First-principles data

With PBE+U, we obtain for KNiW2O8 (potassium nickel tungsten oxide) (space group P-3m1) a formation energy of -1.9 eV/atom. Calculations on Co6PtNi intermetallic (space group P4/mmm) with SevenNet-0 (machine-learned potential) yield a formation energy of 0.0 eV/atom.